Relaxed structures from a DFT study of the reaction Al-O + H2O → Al-OH + H-O of one molecule with one Al-O bond in amorphous LaAlO3

They can include metastable forms, forms that only their symmetry keeps from distorting, and reference structures, such as a clean host or a free molecule. Many lattices were held, and may come from another functional. Learned potentials proposed many of the starting structures, and made any amorphous part.

A cell of the film with the gas or its products, at a minimum along the reaction's path (21 Al, 2 H, 21 La and 64 O atoms), relaxed in r2SCAN+rVV10:
108
Lattice="11.4109 -0.0648 0.4733 -0.0711 11.2932 -0.0575 0.4808 -0.0543 11.5943" pbc="T T T"
La 1.292 8.835 0.523
La 5.169 10.999 0.663
O 6.367 9.027 0.83
O 9.283 2.741 0.937
Al 1.16 2.492 1.185
O 4.921 2.584 1.215
La 8.52 9.404 1.23
La 8.119 4.703 1.438
Al 0.455 5.686 1.544
Al 9.653 1.162 1.592
O 1.178 4.122 1.855
O 3.058 10.417 1.966
O 1.521 7.012 2.081
H 2.94 0.118 2.165
O 2.242 1.467 2.173
La 3.512 4.671 2.233
O 0.277 10.207 2.227
O 4.844 6.655 2.42
O 11.173 1.582 2.526
O 8.754 0.13 2.724
Al 5.673 2.422 2.764
H 3.195 9.861 2.801
Al 0.929 0.47 2.856
O 10.373 5.338 2.898
O 7.101 3.361 3.03
O 9.868 8.152 2.952
O 5.416 0.748 3.262
O 7.749 6.304 3.381
Al 9.428 6.607 3.605
Al 2.084 7.454 3.696
Al 5.008 7.907 3.659
O 6.171 9.29 3.718
O 4.604 3.381 3.845
O 3.379 8.656 3.813
Al 10.934 9.145 3.952
O 2.604 5.925 4.274
O 0.748 8.352 4.421
Al 5.938 10.906 4.379
Al 9 0.093 4.46
O 1.41 0.25 4.507
La 10.867 3.42 4.654
La 6.291 4.852 4.785
O 1.769 3.342 4.915
La 3.4 1.745 5.022
O 9.786 9.951 4.987
O 9.855 1.439 5.121
O 5.462 7.21 5.211
O 7.479 -0.011 5.298
O 9.661 6.759 5.341
O 8.646 4.106 5.481
La 7.669 8.386 5.453
Al 2.318 4.889 5.63
O 4.819 10.894 5.766
La 2.556 9.817 6.012
O 0.851 5.37 6.421
Al 8.863 5.562 6.372
O 5.843 3.028 6.504
O 3.743 4.822 6.655
O 7.331 6.252 6.753
O 2.448 0.833 6.937
La 11.419 0.684 6.97
La 8.017 2.16 6.992
O 10.674 2.916 7.127
La 11.209 7.537 7.102
O 2.393 7.837 7.072
O 0.384 9.828 7.111
O 6.676 9.206 7.354
Al 5.558 10.591 7.375
La 4.943 7.014 7.623
Al 4.804 3.831 7.661
O 9.833 5.451 7.801
Al 11.218 4.361 7.917
O 9.197 8.259 8.181
O 4.244 9.739 8.206
O 6.456 0.559 8.281
O 9.182 0.662 8.64
O 5.63 4.987 8.691
Al 2.04 7.912 8.787
Al 7.638 8.729 8.791
O 3.878 3.022 8.924
O 0.431 7.241 8.985
O 8.082 3.22 9.155
La 2.534 1.16 9.279
O 11.723 0.769 9.374
La 7.982 5.566 9.355
Al 7.681 0.294 9.539
O 11.733 4.004 9.519
O 3.324 6.955 9.473
O 6.571 7.524 9.475
O 2.021 9.465 9.727
La 10.585 10.011 9.676
Al 3.794 9.77 9.905
La 2.423 4.773 10.002
O 8.002 9.943 9.976
La 10.197 2.323 10.22
O 4.203 0.091 10.554
La 5.842 3.064 10.627
O 7.141 1.05 11.012
Al 11.006 6.829 10.98
O 1.738 2.532 11.076
O 9.509 6.011 11.158
O 4.104 8.892 11.383
O 6.944 4.97 11.466
O 0.865 6.15 11.483
O 4.061 4.98 11.595
La 5.504 7.024 11.592
O 10.91 8.494 11.618
O 10.216 0.029 11.797

A cell of the film with the gas or its products, at a minimum along the reaction's path (21 Al, 2 H, 21 La and 64 O atoms), relaxed in r2SCAN+rVV10:
108
Lattice="11.4109 -0.0648 0.4733 -0.0711 11.2932 -0.0575 0.4808 -0.0543 11.5943" pbc="T T T"
La 1.217 8.823 0.522
La 4.974 10.908 0.81
O 6.285 8.991 0.872
O 9.529 2.711 1.036
Al 1.057 2.575 1.1
La 8.457 9.454 1.159
O 4.754 2.361 1.257
La 8.196 4.632 1.423
Al 0.398 5.727 1.518
Al 9.849 1.078 1.62
H 3.376 1.88 1.657
O 1.067 4.155 1.841
O 2.412 1.783 1.988
O 2.772 10.516 1.976
O 1.512 6.991 2.078
O 0.271 10.166 2.218
La 3.405 4.698 2.294
O 11.425 1.391 2.483
O 4.812 6.627 2.454
O 8.848 0.109 2.718
Al 1.445 0.273 2.664
H 2.996 9.839 2.671
Al 5.644 2.392 2.762
O 7.082 3.314 2.933
O 10.333 5.391 2.889
O 9.755 8.208 2.979
O 7.712 6.238 3.331
O 5.389 0.759 3.369
Al 9.364 6.637 3.594
Al 2.058 7.451 3.693
Al 4.996 7.897 3.677
O 4.614 3.418 3.812
O 3.366 8.63 3.81
O 6.151 9.292 3.756
Al 10.902 9.168 3.938
O 2.567 5.923 4.301
O 1.678 0.294 4.413
O 0.714 8.342 4.397
Al 5.949 10.899 4.44
Al 9.05 0.096 4.457
La 10.888 3.412 4.636
La 6.315 4.855 4.739
O 1.773 3.309 4.92
O 9.83 9.977 5.047
O 9.865 1.467 5.116
La 3.545 1.81 5.184
O 5.458 7.198 5.227
O 7.523 -0.029 5.301
O 9.596 6.766 5.337
O 8.63 4.089 5.486
La 7.679 8.424 5.507
Al 2.272 4.869 5.643
O 4.862 10.888 5.848
La 2.599 9.801 5.965
O 0.753 5.341 6.335
Al 8.834 5.552 6.375
O 5.795 2.974 6.505
O 3.664 4.751 6.706
O 7.298 6.228 6.77
La 11.526 0.693 6.869
O 2.493 0.808 6.964
O 2.387 7.816 7.048
La 8.039 2.113 7.051
La 11.195 7.547 7.064
O 0.41 9.844 7.05
O 10.636 2.871 7.176
O 6.67 9.189 7.415
Al 5.554 10.569 7.466
La 4.948 7.005 7.635
Al 4.795 3.804 7.685
O 9.789 5.44 7.813
Al 11.174 4.353 7.905
O 9.188 8.291 8.12
O 4.239 9.696 8.259
O 6.458 0.526 8.383
O 9.165 0.649 8.744
O 5.596 4.971 8.712
Al 2.026 7.91 8.762
Al 7.654 8.699 8.834
O 0.407 7.254 8.946
O 3.909 2.965 8.96
O 8.027 3.155 9.217
O 11.743 0.78 9.29
La 2.537 1.119 9.288
La 7.941 5.494 9.37
O 11.749 4.043 9.494
O 3.311 6.96 9.464
O 6.591 7.488 9.517
La 10.602 10.017 9.622
Al 7.679 0.252 9.658
O 1.992 9.452 9.724
Al 3.765 9.719 9.949
La 2.44 4.773 9.977
O 8.055 9.886 10.042
La 10.293 2.302 10.244
O 4.151 0.044 10.606
La 5.842 2.967 10.656
Al 10.972 6.814 10.931
O 1.651 2.563 10.992
O 7.076 0.948 11.141
O 9.514 5.921 11.112
O 4.062 8.846 11.436
O 6.929 4.86 11.512
O 0.846 6.181 11.455
O 4.024 4.933 11.641
La 5.497 6.98 11.635
O 10.814 8.466 11.577
O 10.303 0.026 11.76

A cell of the film after the reaction (21 Al, 2 H, 21 La and 64 O atoms), relaxed in r2SCAN+rVV10:
108
Lattice="11.4109 -0.0648 0.4733 -0.0711 11.2932 -0.0575 0.4808 -0.0543 11.5943" pbc="T T T"
La 1.211 8.821 0.522
La 4.969 10.901 0.82
O 6.285 8.99 0.874
O 9.532 2.713 1.03
Al 1.058 2.575 1.097
La 8.46 9.461 1.151
O 4.754 2.367 1.264
La 8.199 4.634 1.419
Al 0.401 5.725 1.514
Al 9.852 1.081 1.616
H 3.381 1.881 1.657
O 1.07 4.154 1.842
O 2.413 1.778 1.981
O 2.774 10.511 1.982
O 1.52 6.985 2.075
O 0.273 10.17 2.217
La 3.411 4.696 2.287
O 11.427 1.393 2.482
O 4.816 6.625 2.456
O 8.85 0.113 2.716
Al 1.451 0.274 2.666
H 2.994 9.831 2.675
Al 5.649 2.394 2.766
O 7.088 3.315 2.935
O 10.337 5.393 2.887
O 9.759 8.207 2.97
O 7.715 6.235 3.324
O 5.393 0.762 3.375
Al 9.365 6.639 3.59
Al 2.059 7.438 3.695
Al 5 7.894 3.681
O 4.619 3.422 3.816
O 3.366 8.618 3.817
O 6.15 9.291 3.763
Al 10.904 9.167 3.932
O 2.56 5.903 4.299
O 1.691 0.287 4.415
O 0.713 8.334 4.389
Al 5.955 10.9 4.444
Al 9.057 0.101 4.456
La 10.886 3.423 4.633
La 6.324 4.859 4.737
O 1.758 3.28 4.939
O 9.831 9.976 5.04
O 9.875 1.471 5.115
La 3.567 1.814 5.197
O 5.458 7.189 5.229
O 7.531 -0.026 5.302
O 9.593 6.768 5.333
O 8.635 4.093 5.492
La 7.69 8.434 5.518
Al 2.253 4.852 5.643
O 4.867 10.894 5.851
La 2.602 9.801 5.96
O 0.714 5.327 6.291
Al 8.834 5.558 6.38
O 5.787 2.978 6.508
O 3.626 4.732 6.73
O 7.297 6.229 6.773
La 11.552 0.716 6.863
O 2.51 0.809 6.971
O 2.377 7.814 7.042
O 0.412 9.857 7.037
La 8.047 2.112 7.06
La 11.193 7.557 7.055
O 10.603 2.866 7.211
O 6.658 9.188 7.416
Al 5.549 10.572 7.472
La 4.946 7.009 7.632
Al 4.788 3.803 7.69
O 9.782 5.455 7.824
Al 11.16 4.359 7.903
O 9.178 8.316 8.081
O 4.232 9.697 8.26
O 6.46 0.522 8.393
O 5.582 4.981 8.709
O 9.164 0.652 8.761
Al 2.02 7.914 8.757
Al 7.653 8.701 8.828
O 0.399 7.261 8.938
O 3.924 2.955 8.975
O 0.352 4.122 9.01
O 8.011 3.152 9.223
O 11.75 0.783 9.285
La 2.544 1.114 9.297
La 7.93 5.49 9.371
O 3.307 6.967 9.459
O 6.595 7.49 9.517
La 10.604 10.025 9.611
Al 7.68 0.247 9.67
O 1.988 9.453 9.725
La 2.45 4.776 9.968
Al 3.763 9.712 9.952
O 8.062 9.879 10.043
La 10.307 2.307 10.237
O 4.154 0.036 10.611
La 5.847 2.957 10.66
Al 10.97 6.814 10.925
O 1.647 2.566 10.989
O 9.513 5.92 11.105
O 7.074 0.935 11.155
O 4.058 8.839 11.44
O 6.928 4.859 11.514
O 0.845 6.182 11.451
O 4.026 4.938 11.638
La 5.501 6.981 11.639
O 10.811 8.468 11.57
O 10.307 0.03 11.756

A cell of the film with the gas or its products, at a minimum along the reaction's path (21 Al, 2 H, 21 La and 64 O atoms), relaxed in r2SCAN+rVV10:
108
Lattice="11.3085 -0.0974 0.2055 -0.0969 11.4172 0.0077 0.2044 0.0072 11.6078" pbc="T T T"
La 3.541 5.857 0.197
O 10.913 3.204 0.344
O 1.012 5.849 0.418
Al 9.322 4.238 0.542
O 2.386 3.622 0.689
Al 1.194 10.419 0.656
O 6.385 10.158 0.828
O 0.813 0.712 0.912
O 8.096 5.735 0.884
O 5.259 3.838 0.971
O 3.847 1.224 1.14
O 8.198 2.968 1.187
O 4.862 7.549 1.246
Al 0.576 4.343 1.256
Al 3.858 2.948 1.374
O 0.154 9.216 1.603
La 10.098 7.161 1.775
O 8.944 -0.013 1.888
O 10.246 4.856 2.016
Al 7.701 10.099 2.023
O 8.193 8.43 2.22
La 4.527 10.355 2.241
O 2.15 10.447 2.388
La 6.87 4.689 2.566
La 1.642 1.377 2.817
O 3.365 5.851 2.842
O 1.041 3.966 2.918
Al 4.588 7.113 2.929
La 8.27 1.652 3.239
O 3.595 3.111 3.157
Al 0.728 9.741 3.165
Al 2.555 4.537 3.623
O 6.126 6.626 3.6
O 6.86 10.505 3.6
O 3.925 8.549 3.667
O 0.073 11.163 3.915
O 6.231 2.406 4.068
O 3.877 0.575 4.18
O 8.442 3.988 4.226
O 9.914 6.83 4.188
Al 4.561 2.196 4.34
O 0.961 8.377 4.304
La 7.762 7.901 4.611
La 10.581 4.486 4.904
Al 2.661 8.384 4.864
O 0.607 2.167 5.102
O 9.216 1.089 5.298
O 2.028 4.423 5.278
Al 10.902 0.61 5.433
Al 10.849 7.634 5.449
O 4.961 5.053 5.526
H 4.484 5.913 5.632
H 4.353 4.276 5.725
O 2.691 9.817 5.827
Al 3.354 11.386 5.8
O 3.96 2.777 5.871
O 3.246 7.194 5.974
O 9.733 8.886 5.975
La 7.015 11.223 6.002
Al 2.041 2.712 6.12
La 7.166 3.987 6.27
O 11.282 6.341 6.544
O 7.93 6.283 6.576
O 6.691 8.784 6.646
O 2.426 1.013 6.726
O 4.813 11.241 6.804
O 10.831 11.31 7.023
O 9.432 3.909 7.092
O 6.958 1.786 7.192
La 2.106 5.706 7.354
La 4.4 8.815 7.396
Al 9.811 9.888 7.408
O 1.749 3.426 7.682
Al 7.058 7.341 7.667
O 5.431 6.688 7.946
O 8.36 10.763 7.884
La 9.396 1.75 8.072
La 4.625 1.917 8.105
La 1.218 11.206 8.536
O 5.968 3.899 8.551
La 9.713 5.854 8.599
O 10.735 9.16 8.669
O 2.862 9.64 8.809
Al 5.165 5.378 9.062
O 7.986 7.45 9.141
O 0.674 5.751 9.231
O 3.478 5.001 9.399
O 11.219 1.473 9.519
O 2.86 1.383 9.821
La 1.441 3.319 9.961
O 5.229 8.976 9.959
La 7.04 10.729 10.019
O 8.314 1.352 10.134
O 5.432 1.025 10.274
Al 3.513 9.103 10.332
O 9.126 4.312 10.35
Al 10.449 9.14 10.394
O 5.845 5.754 10.63
Al 0.986 6.826 10.584
La 7.001 3.254 10.729
O 2.533 7.688 10.686
O 0.438 10.316 10.737
O 10.728 7.508 10.963
O 8.96 9.829 10.963
Al 3.879 0.681 11.059
La 7.07 7.587 11.435
O 3.17 10.427 11.491
La 10.217 0.83 11.589

A cell of the film with the gas or its products, at a minimum along the reaction's path (21 Al, 2 H, 21 La and 64 O atoms), relaxed in r2SCAN+rVV10:
108
Lattice="11.3085 -0.0974 0.2055 -0.0969 11.4172 0.0077 0.2044 0.0072 11.6078" pbc="T T T"
O 11.032 3.273 0.362
Al 9.439 4.257 0.374
O 8.226 5.756 0.419
La 3.592 5.959 0.532
O 1.037 6.015 0.578
O 2.42 3.769 0.742
Al 1.262 10.488 0.662
O 0.821 0.75 0.936
O 5.312 3.934 1.014
O 6.261 10.077 0.963
O 8.267 3.076 1.114
O 3.85 1.308 1.156
Al 0.604 4.45 1.306
Al 3.895 3.029 1.397
O 0.216 9.287 1.591
O 5.325 7.019 1.686
La 10.183 7.245 1.736
O 8.731 -0.023 1.945
O 10.184 4.935 1.946
O 8.137 8.236 2.099
Al 7.637 9.948 2.098
La 7.138 5.123 2.35
O 2.212 10.524 2.442
La 4.637 10.65 2.601
La 1.601 1.472 2.87
O 1 4.121 3.016
La 8.043 1.813 3.152
O 3.544 3.131 3.151
O 3.316 5.921 3.173
Al 0.755 9.829 3.157
Al 4.674 7.032 3.348
Al 2.55 4.495 3.733
O 5.977 1.074 3.828
O 3.99 8.592 3.811
O 6.891 9.97 3.756
O 5.918 3.632 3.89
O 0.015 11.21 3.877
H 5.485 4.491 4.088
Al 4.737 2.261 4.243
O 8.443 4.056 4.165
O 6.041 6.35 4.225
O 9.92 6.916 4.173
O 3.505 0.896 4.334
O 0.943 8.487 4.311
La 7.753 7.943 4.712
La 10.443 4.575 4.901
Al 2.609 8.573 4.924
O 0.272 2.225 5.04
O 8.997 0.981 5.122
Al 10.672 0.594 5.341
O 2.289 4.108 5.439
Al 10.847 7.717 5.452
Al 3.326 0.22 5.916
O 4.604 3.008 5.917
H 3.772 3.546 5.867
O 2.593 10.045 5.865
O 9.729 8.958 6.013
La 6.944 11.285 6
O 3.022 7.399 6.116
Al 1.42 2.736 6.268
La 7.072 4.179 6.253
O 11.272 6.393 6.524
O 8 6.361 6.657
O 6.688 8.828 6.765
O 4.802 -0.025 6.864
O 2.413 1.407 6.863
O 10.874 0.02 6.981
O 9.281 3.98 7.01
O 6.984 1.908 7.149
La 2.078 5.734 7.325
La 4.381 8.893 7.375
Al 9.769 10.007 7.422
O 0.754 3.621 7.588
Al 7.036 7.355 7.729
O 5.399 6.639 7.861
O 8.328 10.872 7.938
La 9.384 1.923 8.157
La 4.723 2.091 8.195
La 9.754 5.813 8.573
La 1.202 11.205 8.567
O 6.242 4.019 8.658
O 10.712 9.29 8.679
O 3.57 4.47 8.824
O 2.801 9.576 8.827
Al 5.12 5.337 9.002
O 7.977 7.39 9.198
O 0.877 5.812 9.326
O 11.207 1.392 9.616
O 2.868 1.417 9.83
La 1.37 3.3 9.883
O 5.255 9.055 9.937
La 7.053 10.798 10.062
O 8.313 1.37 10.223
O 9.349 4.102 10.158
O 5.464 1.119 10.335
Al 3.546 9.156 10.339
Al 10.464 9.184 10.402
O 5.5 5.919 10.6
Al 1.107 6.903 10.664
La 7.035 3.27 10.786
O 2.691 7.696 10.806
O 0.452 10.361 10.755
O 10.844 7.574 10.945
O 8.956 9.817 11.011
Al 3.893 0.74 11.091
La 7.043 7.651 11.373
O 3.175 10.488 11.469
La 10.213 0.791 11.688

A cell of the film after the reaction (21 Al, 2 H, 21 La and 64 O atoms), relaxed in r2SCAN+rVV10:
108
Lattice="11.3085 -0.0974 0.2055 -0.0969 11.4172 0.0077 0.2044 0.0072 11.6078" pbc="T T T"
O 10.963 3.29 0.374
Al 9.387 4.262 0.384
O 8.256 5.795 0.446
O 0.975 6.024 0.631
La 3.577 5.957 0.606
O 2.274 3.753 0.7
Al 1.262 10.488 0.667
O 5.118 3.875 0.835
O 0.806 0.744 0.96
O 6.244 10.017 0.987
O 3.816 1.262 1.117
O 8.204 3.105 1.126
Al 3.721 2.977 1.286
Al 0.539 4.441 1.34
O 0.199 9.301 1.6
O 5.385 6.917 1.761
La 10.204 7.245 1.756
O 8.706 -0.046 1.952
O 10.111 4.905 2.025
O 8.153 8.215 2.13
Al 7.631 9.919 2.114
H 5.646 3.469 2.201
O 2.217 10.501 2.449
La 7.331 5.239 2.521
La 4.648 10.598 2.647
La 1.587 1.456 2.894
O 0.985 4.135 3.047
O 3.515 3.132 3.072
O 6.023 3.318 3.132
La 8.057 1.804 3.166
O 3.315 5.926 3.21
Al 0.753 9.824 3.167
Al 4.728 6.961 3.421
Al 2.559 4.483 3.738
O 4.027 8.543 3.811
O 6.886 9.93 3.767
O 0.012 11.202 3.897
O 6.043 0.97 4.009
Al 4.82 2.259 4.082
O 9.895 6.884 4.205
O 3.546 0.925 4.277
O 8.353 4.049 4.308
O 6.117 6.365 4.332
O 0.946 8.463 4.302
La 7.773 8.006 4.785
Al 2.626 8.551 4.898
La 10.434 4.548 4.981
O 0.309 2.224 5.052
O 9.027 1.015 5.182
Al 10.696 0.601 5.37
O 2.36 4.099 5.449
Al 10.857 7.695 5.458
O 4.806 3.121 5.687
H 3.955 3.629 5.699
O 2.646 10.061 5.78
Al 3.376 0.238 5.864
O 9.775 8.966 6.022
La 6.956 11.328 6.035
O 3.015 7.404 6.122
Al 1.475 2.746 6.263
La 7.051 4.304 6.327
O 11.276 6.37 6.53
O 8.035 6.425 6.749
O 2.491 1.43 6.829
O 6.701 8.878 6.835
O 4.809 -0.013 6.873
O 10.928 0.019 7
O 9.273 4.023 7.06
O 6.977 1.931 7.242
La 2.077 5.735 7.337
La 4.375 8.91 7.362
Al 9.812 10.014 7.434
O 0.774 3.614 7.576
Al 7.037 7.41 7.801
O 5.413 6.654 7.87
O 8.383 10.89 7.955
La 9.384 1.94 8.175
La 4.736 2.125 8.151
La 9.746 5.854 8.637
La 1.229 11.221 8.584
O 6.228 4.07 8.7
O 10.733 9.275 8.689
O 3.568 4.485 8.809
O 2.751 9.504 8.808
Al 5.096 5.379 9.038
O 7.969 7.445 9.27
O 0.871 5.797 9.356
O 11.207 1.393 9.63
O 2.869 1.421 9.816
La 1.343 3.302 9.904
O 5.229 9.076 9.906
La 7.069 10.758 10.02
O 8.316 1.342 10.244
O 9.305 4.107 10.162
O 5.462 1.082 10.274
Al 3.522 9.123 10.322
Al 10.471 9.185 10.409
O 5.425 6.014 10.624
Al 1.098 6.889 10.694
La 7.014 3.212 10.791
O 2.682 7.674 10.848
O 0.455 10.366 10.759
Al 3.903 0.697 11.046
O 10.842 7.575 10.957
O 8.975 9.842 11.024
La 7.02 7.639 11.437
O 3.15 10.467 11.435
La 10.197 0.754 11.695

A cell of the film after the gas was taken out (21 Al, 21 La and 63 O atoms), relaxed in r2SCAN+rVV10:
105
Lattice="11.3085 -0.0974 0.2055 -0.0969 11.4172 0.0077 0.2044 0.0072 11.6078" pbc="T T T"
O 10.924 3.204 0.325
La 3.598 5.824 0.257
O 1.054 5.838 0.409
Al 9.355 4.26 0.477
Al 1.203 10.437 0.639
O 2.399 3.628 0.694
O 8.191 5.794 0.76
O 0.809 0.716 0.929
O 5.257 3.811 0.948
O 6.312 10.018 0.878
O 3.845 1.216 1.146
O 8.196 3.03 1.152
Al 0.577 4.344 1.242
Al 3.858 2.938 1.388
O 5.326 6.904 1.546
O 0.161 9.246 1.579
O 8.823 0.017 1.841
La 10.112 7.188 1.777
O 10.254 4.894 1.962
Al 7.649 10.079 2.065
O 8.165 8.416 2.347
La 6.883 4.819 2.423
O 2.168 10.449 2.419
La 4.54 10.455 2.36
La 1.636 1.391 2.836
O 0.983 3.913 2.905
O 3.235 5.88 2.916
Al 0.711 9.766 3.15
La 8.218 1.724 3.214
O 3.555 3.15 3.159
Al 4.643 6.897 3.178
Al 2.468 4.525 3.63
O 4.001 8.473 3.604
O 6.785 10.588 3.6
O 0.029 11.175 3.882
O 6.207 2.595 4.005
O 5.998 6.255 4.126
O 3.94 0.698 4.206
O 8.427 4.053 4.189
O 9.914 6.816 4.198
O 0.943 8.398 4.274
Al 4.563 2.351 4.385
La 7.753 7.797 4.687
Al 2.665 8.409 4.771
La 10.55 4.475 4.931
O 0.636 2.138 5.103
O 9.21 1.118 5.251
O 1.949 4.421 5.275
Al 10.884 0.619 5.412
Al 10.858 7.634 5.447
O 2.758 9.884 5.665
Al 3.508 0.025 5.782
O 4.021 2.949 5.923
O 3.131 7.275 5.973
O 9.72 8.871 5.984
La 7.035 11.223 6.001
Al 2.049 2.747 6.127
La 7.076 4.059 6.171
O 11.272 6.337 6.547
O 7.946 6.281 6.611
O 2.504 1.068 6.736
O 6.688 8.765 6.664
O 4.84 11.235 6.818
O 9.353 3.914 7.038
O 10.822 11.317 7.002
O 6.957 1.832 7.093
La 2.148 5.702 7.315
La 4.368 8.797 7.324
Al 9.807 9.896 7.406
O 1.635 3.434 7.669
Al 7.034 7.323 7.689
O 5.405 6.624 7.877
O 8.356 10.774 7.891
La 9.372 1.791 8.06
La 4.647 1.943 8.081
O 5.999 3.898 8.525
La 1.213 11.244 8.528
La 9.731 5.848 8.57
O 10.73 9.182 8.672
O 2.834 9.613 8.764
Al 5.156 5.352 9.048
O 7.985 7.431 9.141
O 0.711 5.785 9.211
O 3.485 4.934 9.396
O 11.198 1.469 9.514
O 2.867 1.394 9.814
La 1.452 3.346 9.944
O 5.22 8.951 9.965
La 7.04 10.705 10.034
O 8.3 1.33 10.126
O 5.445 1.009 10.28
O 9.156 4.258 10.283
Al 3.502 9.115 10.292
Al 10.46 9.143 10.397
O 5.844 5.751 10.596
Al 1.036 6.829 10.585
La 7.007 3.235 10.7
O 2.593 7.681 10.731
O 0.429 10.352 10.725
O 10.787 7.527 10.975
O 8.945 9.772 10.985
Al 3.882 0.685 11.055
La 7.101 7.574 11.412
O 3.153 10.434 11.464
La 10.224 0.839 11.589

A cell of the film with the gas or its products, at a minimum along the reaction's path (21 Al, 2 H, 21 La and 64 O atoms), relaxed in r2SCAN+rVV10:
108
Lattice="11.4109 -0.0648 0.4733 -0.0711 11.2932 -0.0575 0.4808 -0.0543 11.5943" pbc="T T T"
O 3.228 9.061 0.111
La 0.921 8.646 0.459
O 6.085 9.229 0.803
La 4.621 11.146 0.803
O 9.442 2.697 0.997
Al 1.218 2.381 1.062
La 8.255 9.536 1.053
O 4.7 2.611 1.272
La 8.23 4.73 1.355
Al 0.5 5.553 1.534
O 2.347 1.075 1.556
Al 9.831 1.106 1.621
O 1.238 3.977 1.86
O 1.587 6.85 2.079
La 3.53 4.698 2.24
O 0.547 10.083 2.278
O 4.878 6.627 2.401
O 11.354 1.481 2.583
O 8.879 0.103 2.724
Al 1.262 0.364 2.743
Al 5.606 2.405 2.733
O 7.078 3.336 2.715
O 10.112 8.05 2.765
O 10.44 5.254 2.944
O 5.379 0.719 3.279
O 7.837 6.301 3.292
Al 9.517 6.608 3.557
Al 2.139 7.356 3.686
Al 5.003 7.843 3.659
O 6.175 9.192 3.674
O 3.403 8.57 3.849
O 4.684 3.435 3.869
Al 11.041 9.037 3.892
H 7.537 2.515 3.954
O 2.671 5.826 4.323
Al 5.92 10.788 4.317
O 1.768 0.322 4.409
O 0.801 8.247 4.418
Al 9.166 -0.02 4.452
La 10.934 3.369 4.626
O 7.188 2.181 4.839
La 6.408 4.844 4.759
H 7.31 1.191 4.898
O 9.857 9.785 4.91
O 1.815 3.182 5.131
O 7.491 11.031 5.097
O 9.973 1.33 5.177
O 5.5 7.121 5.198
O 9.628 6.866 5.308
La 3.795 1.878 5.385
O 8.794 4.188 5.41
La 7.68 8.409 5.46
Al 2.215 4.845 5.684
O 4.911 10.866 5.79
La 2.599 9.811 5.87
O 0.571 5.323 6.056
La 0.319 0.938 6.442
Al 8.917 5.618 6.351
O 5.613 3.178 6.638
O 7.337 6.192 6.762
O 2.642 0.802 7.044
O 3.38 4.88 7.009
O 2.343 7.826 7.027
O 0.39 9.934 6.997
La 11.187 7.629 7.056
La 8.077 2.232 7.218
O 10.513 2.895 7.28
O 6.657 9.193 7.383
Al 5.514 10.557 7.469
La 4.918 7.145 7.605
Al 4.663 3.974 7.83
Al 11.16 4.415 7.828
O 9.797 5.526 7.841
O 9.182 8.355 8.157
O 4.192 9.634 8.206
O 6.488 0.511 8.33
Al 1.976 8.019 8.72
O 0.36 0.933 8.81
O 0.529 4.142 8.843
O 5.434 5.196 8.808
Al 7.64 8.803 8.834
O 0.516 7.095 8.94
O 9.116 0.835 8.97
O 3.914 3.038 9.122
O 7.847 3.312 9.246
La 7.875 5.628 9.334
La 2.575 1.116 9.378
O 6.559 7.628 9.548
O 3.394 7.428 9.594
La 10.561 10.143 9.609
Al 7.584 0.339 9.745
O 1.82 9.531 9.698
La 2.457 4.892 9.901
Al 3.644 9.511 9.955
O 8.049 9.976 10.061
La 10.421 2.492 10.267
O 4.127 11.175 10.353
La 5.824 3.187 10.742
Al 10.934 6.644 10.831
O 9.686 5.463 10.88
O 1.537 2.628 10.969
O 6.867 0.998 11.188
O 10.521 8.278 11.406
O 6.923 5.16 11.531
O 0.786 6.117 11.496
O 3.999 5.063 11.579
La 5.372 7.156 11.63
O 10.379 -0.034 11.826
